DFT results

BeCu3 [P4/mmm], (102)-oriented surface by the study of adsorption in HSE06 (starting from r2SCAN's structures) -> DFT-HSE06 adsorption energy of atomic hydrogen -0.44 eV